{"compound": "Mg2NbN3", "space_group": "C2/c", "method": "HSE06 hybrid DFT", "theoretical bandgap [eV]": 2.31}
{"compound": "Fr₄AlSbCl₁₂", "space_group": "#123", "method": "r2SCAN+rVV10", "3p orbital population per Al atom (occupied states)": 1.6, "5s orbital population per Sb atom (occupied states)": 1.3, "occupied Sb 5s band center relative to the valence band maximum [eV]": -11.36, "5p orbital population per Sb atom (occupied states)": 2.2, "3p orbital population per Cl atom (occupied states)": 5.5, "occupied Cl 3p band center relative to the valence band maximum [eV]": -1.94}
{"compound": "Cu₃(SeO₃)₂Cl₂", "space_group": "#12", "method": "r2SCAN+U+rVV10", "closest Se–O contact distance [Å]": 1.67, "closest Cu–O contact distance [Å]": 1.92, "closest Cu–Cl contact distance [Å]": 2.24}
{"compound": "TiAgAl6", "space_group": "P-6m2", "method": "r2SCAN meta-GGA", "CIE 1976 lightness": 85, "CIE a*": -1, "CIELAB yellow-blue coordinate b*": 2, "C*ab": 2}
{"compound": "Ti₆VSb₂", "space_group": "#189", "method": "r2SCAN meta-GGA", "mean atomic volume [Å³ per atom]": 18.0}
{"compound": "RbB₃H₈", "space_group": "#63", "method": "r2SCAN meta-GGA", "formation enthalpy [eV atom⁻¹]": -0.27}
{"compound": "Sc₅Rh₃", "space_group": "#65", "method": "r2SCAN meta-GGA", "wavelength of the dip in R(λ) [nm]": 500, "reflectance at the dip [%]": 43}
{"compound": "CaAg₂Au₄Sn", "space_group": "#166", "method": "r2SCAN meta-GGA", "mean atomic volume [Å³ per atom]": 19.6}
{"compound": "Sr₂Ag₃Sn₄Ge", "space_group": "#115", "method": "r2SCAN meta-GGA", "mean atomic volume [Å³ per atom]": 25.8}
{"compound": "CdSnSbP", "space_group": "#9", "method": "HSE06 hybrid DFT", "theoretical minimum vertical gap between the valence and conduction bands [eV]": 0.59, "theoretical fundamental gap including spin–orbit effects [eV]": 0.51, "theoretical direct band gap with SOC [eV]": 0.51}
{"compound": "Y₂NbRu₅Si₂", "space_group": "#127", "method": "r2SCAN meta-GGA", "plasma frequency [eV]": 2.66, "rms Fermi velocity ⟨v_F²⟩^(1/2) [×10⁵ m/s]": 3.86, "product of resistivity and mean free path [×10⁻¹⁶ Ω m²]": 29.0, "minimum unscreened plasma frequency [eV]": 2.30, "maximum plasma energy ħω_p [eV]": 3.27, "figure of merit ρλ along the optimal transport axis [×10⁻¹⁶ Ω m²]": 18.2}
{"compound": "SrNiGa₆", "space_group": "#123", "method": "r2SCAN meta-GGA", "mean atomic volume [Å³ per atom]": 18.3}